Simulation summary

Compound & System & Theory & Remark & Result \\
\hline
wurtzite-structured Zn₀.₆₇Mg₀.₃₃O(0001) thin film with ruthenium (0001) top and bottom electrodes shorted together & thickness: 8 cation planes, alloy ordering: zigzag chains of the minority cation, electrodes: hcp Ru strained to the film, model: abrupt, single-domain & RPBE on r²SCAN+rVV10 geometries & the same calculation in HSE06 missed its lab check; a band edge is near the Fermi level in r2SCAN+rVV10, so carriers may spill into the film & conduction-band offset from the electrode Fermi level (P away from the interface) -0.36 eV; Schottky barrier for electrons Φ_Bn (P toward the contact) 0.64 eV; hole injection barrier at the electrode from which the polarization points away 2.17 eV; p-type SBH (polarization into the interface) 1.18 eV \\
polar Pca2_1 Hf₀.₅Zr₀.₅O₂(001) slab between the (110) faces of two molybdenum electrodes shorted together & 8 cation planes thick, ordered alloy, bcc Mo strained to fit the film, single domain, polarization counted from cubic fluorite, with Ge in place of all the outermost cations at its top interface, polarized toward the top interface & PBEsol with a finer k-mesh on r²SCAN+rVV10 geometries & the same calculation in HSE06 missed its lab check; an interface reacted & conduction-band offset from the electrode Fermi level (P away from the interface) 1.30 eV; Schottky barrier for electrons Φ_Bn (P toward the contact) 0.89 eV; hole injection barrier at the electrode from which the polarization points away 2.71 eV; p-type SBH (polarization into the interface) 3.12 eV \\
a shorted capacitor of polar (Pca21) Hf0.5Zr0.5O2 (001) between Ti-ended TiN(111) electrodes & 8 cation planes thick, ordered alloy, rock-salt TiN strained to fit the film, abrupt single-domain model, polarization counted from cubic fluorite, with Hf in place of all the outermost cations at its top interface, polarized away from the top interface & RPBE on r²SCAN+rVV10 geometries & the same calculation in HSE06 missed its lab check; the film became distorted at an interface & conduction-band offset from the electrode Fermi level (P away from the interface) 0.72 eV; Schottky barrier for electrons Φ_Bn (P toward the contact) 0.33 eV; hole injection barrier at the electrode from which the polarization points away 3.41 eV; p-type SBH (polarization into the interface) 3.80 eV \\
a shorted capacitor of tetragonal (P4mm) KNbO3 (001) between LaO-ended LaNiO3(001) electrodes & 17 cation planes thick, ending in NbO2, cubic perovskite LaNiO3 strained to fit the film, started as one domain, polarity named as it started & LDA on r²SCAN+rVV10 geometries & the same calculation in HSE06 missed its lab check; the film split into two opposed domains, so its polarization and field are only means; sensitive to the k-mesh; carriers spilled into the film in r2SCAN+rVV10, so barriers and fields reflect a pinned band edge, not the interface; rough, as the potential in the film isn't linear & conduction-band offset from the electrode Fermi level (P away from the interface) -0.36 eV; Schottky barrier for electrons Φ_Bn (P toward the contact) -0.41 eV; hole injection barrier at the electrode from which the polarization points away 1.87 eV; p-type SBH (polarization into the interface) 1.92 eV \\
a shorted capacitor of polar (Pca21) HfO2 (001) between Ti-ended TiN(111) electrodes & 8 cation planes thick, rock-salt TiN strained to fit the film, abrupt single-domain model, polarization counted from cubic fluorite, with 1/2 O removed for each outermost cation at its top interface, polarized toward the top interface & PBEsol with a finer k-mesh on r²SCAN+rVV10 geometries & the same calculation in HSE06 missed its lab check; electrons in the film probably pin an interface's barrier & conduction-band offset from the electrode Fermi level (P away from the interface) 0.84 eV; Schottky barrier for electrons Φ_Bn (P toward the contact) 0.35 eV; hole injection barrier at the electrode from which the polarization points away 3.50 eV; p-type SBH (polarization into the interface) 3.99 eV \\
metal-ferroelectric-metal stack of (001)-oriented Pca2_1 Hf₀.₅Zr₀.₅O₂ and Si-terminated CoSi₂(001) at zero bias & 8 cation planes thick, ordered alloy, fluorite-type CoSi2 strained to fit the film, abrupt single-domain model, polarization counted from cubic fluorite, with 1/2 O added for each outermost cation at its top interface, polarized toward the top interface & RPBE on r²SCAN+rVV10 geometries & the same calculation in HSE06 missed its lab check; the electrode is strained by up to 5.1% & conduction-band offset from the electrode Fermi level (P away from the interface) 1.30 eV; Schottky barrier for electrons Φ_Bn (P toward the contact) 0.93 eV; hole injection barrier at the electrode from which the polarization points away 2.84 eV; p-type SBH (polarization into the interface) 3.20 eV \\
Pca2_1 Hf₀.₅Zr₀.₅O₂(001) ferroelectric capacitor with CoAl(110) top and bottom electrodes in short circuit & film thickness 8 cation planes, chemically ordered alloy, CsCl-structured CoAl strained in-plane to match the film, atomically sharp interfaces, single-domain state, P measured from cubic fluorite & PBEsol with a finer k-mesh on r²SCAN+rVV10 geometries & the same calculation in HSE06 missed its lab check; the electrode is strained by up to 6.9%; sensitive to spin & conduction-band offset from the electrode Fermi level (P away from the interface) 1.05 eV; Schottky barrier for electrons Φ_Bn (P toward the contact) 2.15 eV; p-type SBH (polarization into the interface) 1.91 eV \\
wurtzite-type Ga₀.₆₇Sc₀.₃₃N(0001) capacitor with C-terminated TiC(111) electrodes at zero bias & rock-salt TiC contacts strained to fit a film 8 cation layers thick, ordered alloy with the less common cation in zigzag chains, single polarization domain & r²SCAN+rVV10 & the same calculation in HSE06 missed its lab check; the electrode is strained by up to 6.3%; an electrode reconstructed; an interface reacted & conduction-band offset from the electrode Fermi level (P away from the interface) 1.45 eV; Schottky barrier for electrons Φ_Bn (P toward the contact) 1.63 eV; hole injection barrier at the electrode from which the polarization points away 2.04 eV; p-type SBH (polarization into the interface) 1.86 eV \\
a shorted capacitor of tetragonal (P4mm) PbZr0.5Ti0.5O3 (001) between O-ended IrO2(101) electrodes & 11 cation planes thick, ending in PbO, ordered alloy, rutile IrO2 strained to fit the film, single domain & r²SCAN+rVV10 & the same calculation in HSE06 missed its lab check; the electrode is strained by up to 5.9%; an interface reacted & conduction-band offset from the electrode Fermi level (P away from the interface) 1.75 eV; Schottky barrier for electrons Φ_Bn (P toward the contact) 1.28 eV; hole injection barrier at the electrode from which the polarization points away 1.06 eV; p-type SBH (polarization into the interface) 1.53 eV \\
wurtzite Al₀.₆₇Sc₀.₃₃N(0001) film sandwiched between two Mo(110) electrodes under short-circuit boundary conditions & 8 cation planes thick, ordered alloy with zigzag chains of the rarer cation, bcc Mo strained to fit the film, abrupt single-domain model, with Al in place of all the outermost cations at its top interface, polarized toward the top interface & LDA on r²SCAN+rVV10 geometries & the same calculation in HSE06 missed its lab check & conduction-band offset from the electrode Fermi level (P away from the interface) 0.67 eV; Schottky barrier for electrons Φ_Bn (P toward the contact) 1.03 eV; hole injection barrier at the electrode from which the polarization points away 2.07 eV; p-type SBH (polarization into the interface) 1.71 eV \\
short-circuited stack of SrO-terminated SrRuO₃(001) bottom electrode, tetragonal P4mm PbTiO₃ (001) film and Ir(001) top electrode & thickness 17 cation planes, TiO₂ ending, SrRuO₃ (cubic perovskite) and Ir (fcc) strained to fit the film, abrupt monodomain, downward polarization & RPBE on r²SCAN+rVV10 geometries & the same calculation in HSE06 missed its lab check; carriers spilled into the film in r2SCAN+rVV10, so barriers and fields reflect a pinned band edge, not the interface & conduction-band offset from the electrode Fermi level (P away from the interface) 0.43 eV; Schottky barrier for electrons Φ_Bn (P toward the contact) -0.34 eV; hole injection barrier at the electrode from which the polarization points away 1.31 eV; p-type SBH (polarization into the interface) 2.08 eV \\
shorted capacitor of polar (Pca21) Hf0.5Zr0.5O2 (001) on Ti-ended TiN(111) and under W(110) & 8 cation planes thick, ordered alloy, rock-salt TiN and bcc W strained to fit the film, abrupt single-domain model, polarization counted from cubic fluorite, polarized away from the top interface & RPBE on r²SCAN+rVV10 geometries & the same calculation in HSE06 missed its lab check; the film became distorted at an interface & Schottky barrier for electrons Φ_Bn (P toward the contact) 0.32 eV \\